| Crystal | Case | Theory | Remark | Result |
|---|---|---|---|---|
| amorphous Al2O3 with 7.2 OH per nm² | reaction OH* + PhPO3H2 → C6H6O3P* + H2O (PhPO3H2 = phenylphosphonic acid), 1.11 nm² cell, gas at 10 Pa | transition-state theory on HSE06-D3(BJ)//r2SCAN+rVV10 | r2SCAN+rVV10 missed its lab check on sticking probabilities; includes a surface proton's move; one patch of a glass that a learned potential made; the slab has a lower form; with estimated vibrations | Arrhenius activation energy referenced to the adsorbed state at 250 °C 0.60 eV; log k (base 10, k in s⁻¹) for the surface reaction from the adsorbed state at 250 °C 8.5 |
| methylated amorphous SiO2 (a model of SiOCH), with 2.8 Si-CH3 and 1.4 OH per nm² | reaction [C4H9O3P]H* + RuO4 → [C4H9O3P]ORuO2(OH)* at a full inhibitor layer of butylphosphonic acid (bound by BuPO3H2 + OH* → PC4H10O3* + H2O; 0.7 per nm²), 1.45 nm² cell, gas at 10 Pa | transition-state theory on r2SCAN+rVV10 | not checked against measurements; one patch of a glass that a learned potential made; the slab may have a lower form; with estimated vibrations | Arrhenius activation energy referenced to the adsorbed state at 250 °C 0.90 eV; log10 of the prefactor of the reaction from the adsorbed state in s⁻¹ at 250 °C 12.4; log k (base 10, k in s⁻¹) for the surface reaction from the adsorbed state at 250 °C 3.7; log10 of the backward rate constant (s⁻¹) at 250 °C -5.1; log10 of the reactive uptake coefficient at 250 °C -8.7 |
| clean (0001) surface of cobalt | reaction [C4H9S]* + MoO2Cl2 → Cl* + [C4H9S]MoO2Cl at a full inhibitor layer of butanethiol (bound by BuSH → C4H9S* + ½ H2; 6.1 per nm²), 1.47 nm² cell, gas at 10 Pa | transition-state theory on r2SCAN+rVV10 | not checked against measurements; from a constrained structure, not a true saddle; the top may be a constrained point on the way into the layer; with estimated vibrations | Arrhenius activation energy referenced to the adsorbed state at 400 °C 2.40 eV; log10 of the prefactor of the reaction from the adsorbed state in s⁻¹ at 400 °C 12.2; log k (base 10, k in s⁻¹) for the surface reaction from the adsorbed state at 400 °C -5.8; log10 of the backward rate constant (s⁻¹) at 400 °C 1.9; log10 of the reactive uptake coefficient at 400 °C -19.2 |
| pristine (100) surface of TiN | reaction Ru(C6H6)(chd) → Ru(chd)* + C6H6* (Ru(C6H6)(chd) = (benzene)(1,3-cyclohexadiene)ruthenium) at a full inhibitor layer of acetic acid (bound by AcOH → C2H3O2* + ½ H2; 5.6 per nm²), less one molecule per cell,, 1.78 nm² cell, gas at 10 Pa | transition-state theory on r2SCAN+rVV10 | not checked against measurements; from a constrained structure, not a true saddle; its electronic state is in doubt; with estimated vibrations | Arrhenius activation energy referenced to the adsorbed state at 250 °C 0.85 eV; log10 of the prefactor of the reaction from the adsorbed state in s⁻¹ at 250 °C 13.0; log k (base 10, k in s⁻¹) for the surface reaction from the adsorbed state at 250 °C 4.8; log10 of the backward rate constant (s⁻¹) at 250 °C 5.9; log10 of the forward turnover frequency in s⁻¹ at 250 °C, neglecting the reverse reaction 0.8 |
| β-Si3N4(0001) slab carrying 6.0 OH and 6.0 NH surface groups per nm² | reaction O-H* + HfCpCl3 → O-Hf(C5H5)Cl2* + HCl (HfCpCl3 = trichloro(cyclopentadienyl)hafnium), 1.50 nm² cell, gas at 10 Pa | transition-state theory on ωB97M-V//r2SCAN+rVV10 | r2SCAN+rVV10 missed its lab check on sticking probabilities; includes a surface proton's move; the slab has a lower form | Arrhenius activation energy referenced to the adsorbed state at 250 °C 1.07 eV; log k (base 10, k in s⁻¹) for the surface reaction from the adsorbed state at 250 °C 2.8 |
| Ru(0001) surface covered by disordered RuO2 with 3.8 OH/nm² (Ru native-oxide model) | reaction Ru(EtCp)2 → C14H17Ru* + H* (by C-H scission, on the surface's metal atoms; Ru(EtCp)2 = bis(ethylcyclopentadienyl)ruthenium) at a full inhibitor layer of (dimethylamino)trimethylsilane (bound by SiMe3(NMe2) + H* → SiC3H9* + C2H7N; 2.5 per nm²), less one molecule per cell,, 1.57 nm² cell, gas at 10 Pa | transition-state theory on r2SCAN+rVV10 | not checked against measurements; from a constrained structure, not a true saddle; one patch of a glass that a learned potential made; with estimated vibrations | Arrhenius activation energy referenced to the adsorbed state at 250 °C 0.68 eV; log10 of the prefactor of the reaction from the adsorbed state in s⁻¹ at 250 °C 12.6; log k (base 10, k in s⁻¹) for the surface reaction from the adsorbed state at 250 °C 6.0; log10 of the forward turnover frequency in s⁻¹ at 250 °C, neglecting the reverse reaction -0.5 |
| clean (0001) surface of ruthenium | reaction HfCp2Cl2 → Hf(C5H5)2Cl* + Cl* (HfCp2Cl2 = dichlorobis(cyclopentadienyl)hafnium) at a full inhibitor layer of butanethiol (bound by BuSH → C4H9S* + ½ H2; 5.7 per nm²), 1.57 nm² cell, gas at 10 Pa | transition-state theory on optB88-vdW//r2SCAN+rVV10 | not checked against measurements; a surface atom is drawn up, over an unknown barrier; from a constrained structure, not a true saddle; the inhibitors move aside, over an unknown barrier; with estimated vibrations | Arrhenius activation energy referenced to the adsorbed state at 250 °C 5.43 eV; log k (base 10, k in s⁻¹) for the surface reaction from the adsorbed state at 250 °C -40.7; log10 of the reactive uptake coefficient at 250 °C -52.5 |
| (0001) surface of wurtzite CoO bearing 5.7 bridging OH groups per square nanometre, representing cobalt native oxide | reaction O-H* + Ru(tmm)(CO)3 → O-Ru(CO)3(tmm·H)* (Ru(tmm)(CO)3 = tricarbonyl(trimethylenemethane)ruthenium) at a full inhibitor layer of acetylacetone (enol) (bound by Hacac + OH* → C5H7O2* + H2O; 2.8 per nm²), 1.40 nm² cell, gas at 10 Pa | transition-state theory on rev-vdW-DF2//r2SCAN+rVV10 | not checked against measurements; from a constrained structure, not a true saddle; other bonds change too; this method nearly closes the oxide's gap; with estimated vibrations | Arrhenius activation energy referenced to the adsorbed state at 250 °C 2.55 eV; log k (base 10, k in s⁻¹) for the surface reaction from the adsorbed state at 250 °C -11.6; log10 of the backward rate constant (s⁻¹) at 250 °C -5.7; log10 of the reactive uptake coefficient at 250 °C -25.3 |
| a-HfO2 with a surface OH coverage of 6.7 per nm² | reaction O-H* + MoCl5 → O-MoCl4* + HCl at a full inhibitor layer of 3-hexyne (bound by hexyne + H* → C6H11*; 2.5 per nm²), 1.19 nm² cell, gas at 10 Pa | transition-state theory on HSE06-D3(BJ)//r2SCAN+rVV10 | not checked against measurements; an unconfirmed saddle; one patch of a glass that a learned potential made; the adsorbed precursor is ionized, so this holds only at about one per cell; with estimated vibrations | Arrhenius activation energy referenced to the adsorbed state at 400 °C 0.90 eV; log k (base 10, k in s⁻¹) for the surface reaction from the adsorbed state at 400 °C 5.1 |
| m-ZrO2(-111) hydroxylated with 4.5 bridging OH nm⁻² | reaction O-H* + hexyne → O-(hexyne·H)* (hexyne = 3-hexyne), 1.33 nm² cell, gas at 10 Pa | transition-state theory on optB88-vdW//r2SCAN+rVV10 | r2SCAN+rVV10 missed its lab check on sticking probabilities; a lower path may exist | Arrhenius activation energy referenced to the adsorbed state at 250 °C 1.12 eV; log k (base 10, k in s⁻¹) for the surface reaction from the adsorbed state at 250 °C 1.1; log10 of the backward rate constant (s⁻¹) at 250 °C 0.4; log10 of the forward turnover frequency in s⁻¹ at 250 °C, neglecting the reverse reaction -4.0 |
| AlN(0001), with NH2 on three in four of the top Al atoms and NH3 on the rest | reaction N-H* + hexyne → N-(hexyne·H)* (hexyne = 3-hexyne), 1.00 nm² cell, gas at 10 Pa | transition-state theory on rev-vdW-DF2//r2SCAN+rVV10 | this method missed its lab check on sticking probabilities; a higher saddle may lie on the way; a lower path may exist; the polar slab has an unscreened field | Arrhenius activation energy referenced to the adsorbed state at 250 °C 1.76 eV; log k (base 10, k in s⁻¹) for the surface reaction from the adsorbed state at 250 °C -5.7; log10 of the backward rate constant (s⁻¹) at 250 °C -2.3; log10 of the forward turnover frequency in s⁻¹ at 250 °C, neglecting the reverse reaction -14.5 |
| clean (111) surface of copper | reaction Hf(NMe2)4 → C8H23HfN4* + H* (by C-H scission; Hf(NMe2)4 = tetrakis(dimethylamido)hafnium) at a full inhibitor layer of (dimethylamino)dimethyl(octyl)silane (bound by SiMe2(nOct)(NMe2) → SiC12H28N* + ½ H2; 1.3 per nm²), less one molecule per cell,, 1.48 nm² cell, gas at 10 Pa | transition-state theory on rev-vdW-DF2//r2SCAN+rVV10 | not checked against measurements; with estimated vibrations | Arrhenius activation energy referenced to the adsorbed state at 250 °C 0.76 eV; log k (base 10, k in s⁻¹) for the surface reaction from the adsorbed state at 250 °C 5.8; log10 of the backward rate constant (s⁻¹) at 250 °C 11.1; log10 of the reactive uptake coefficient at 250 °C -6.0 |
| a-TiO2 with a surface OH coverage of 4.1 per nm² | reaction O-H* + Mo(MeCp)(CO)2(NO) → O-Mo(CO)2(NO)* + MeCpH (Mo(MeCp)(CO)2(NO) = dicarbonyl(methylcyclopentadienyl)(nitrosyl)molybdenum), 1.46 nm² cell, gas at 10 Pa | transition-state theory on rev-vdW-DF2//r2SCAN+rVV10 | this method missed its lab check on sticking probabilities; one patch of a glass that a learned potential made | Arrhenius activation energy referenced to the adsorbed state at 250 °C 0.90 eV; log k (base 10, k in s⁻¹) for the surface reaction from the adsorbed state at 250 °C 4.1; log10 of the backward rate constant (s⁻¹) at 250 °C 8.2; log10 of the reactive uptake coefficient at 250 °C -7.7 |
| bare Mo(110) | reaction SiH3(NiPr2) → SiH2(NiPr2)* + H* (SiH3(NiPr2) = (diisopropylamino)silane) at a full inhibitor layer of aniline (bound by aniline → C6H6N* + ½ H2; 2.6 per nm²), less one molecule per cell,, 1.54 nm² cell, gas at 10 Pa | transition-state theory on r2SCAN+rVV10 | not checked against measurements; from a constrained structure, not a true saddle; the true top may be higher; with estimated vibrations | Arrhenius activation energy referenced to the adsorbed state at 250 °C 0.26 eV; log10 of the prefactor of the reaction from the adsorbed state in s⁻¹ at 250 °C 13.1; log k (base 10, k in s⁻¹) for the surface reaction from the adsorbed state at 250 °C 10.5; log10 of the reactive uptake coefficient at 250 °C 0.0 |
| bare Pt(111) | reaction pyridine → C5H4N* + H* (by C-H scission), 1.07 nm² cell, gas at 10 Pa | transition-state theory on rev-vdW-DF2//r2SCAN+rVV10 | this method missed its lab check on sticking probabilities; its electronic state is in doubt | Arrhenius activation energy referenced to the adsorbed state at 250 °C 0.76 eV; log k (base 10, k in s⁻¹) for the surface reaction from the adsorbed state at 250 °C 7.1; log10 of the backward rate constant (s⁻¹) at 250 °C 4.6; log10 of the reactive uptake coefficient at 250 °C 0.0 |
| bare W(110) | reaction Mo(NtBu)2(NMe2)2 → Mo(NtBu)2(NMe2)* + NMe2* (Mo(NtBu)2(NMe2)2 = bis(tert-butylimido)bis(dimethylamido)molybdenum) at a full inhibitor layer of butanal (bound by butanal → C4H7O* + ½ H2; 4.0 per nm²), less one molecule per cell,, 1.48 nm² cell, gas at 10 Pa | transition-state theory on rev-vdW-DF2//r2SCAN+rVV10 | not checked against measurements; the inhibitors move aside, over an unknown barrier; with estimated vibrations | Arrhenius activation energy referenced to the adsorbed state at 250 °C 1.88 eV; log k (base 10, k in s⁻¹) for the surface reaction from the adsorbed state at 250 °C -8.8; log10 of the backward rate constant (s⁻¹) at 250 °C 0.0; log10 of the forward turnover frequency in s⁻¹ at 250 °C, neglecting the reverse reaction -17.0 |
| Si(100)-(2×1), with one H on each dimer atom | reaction PH3 → PH2* + H* (opening one of the surface's Si-Si bonds), 1.18 nm² cell, gas at 10 Pa | transition-state theory on optB88-vdW//r2SCAN+rVV10 | r2SCAN+rVV10 missed its lab check on sticking probabilities | Arrhenius activation energy referenced to the adsorbed state at 250 °C 1.45 eV; log k (base 10, k in s⁻¹) for the surface reaction from the adsorbed state at 250 °C -2.5; log10 of the backward rate constant (s⁻¹) at 250 °C -3.2; log10 of the forward turnover frequency in s⁻¹ at 250 °C, neglecting the reverse reaction -10.9 |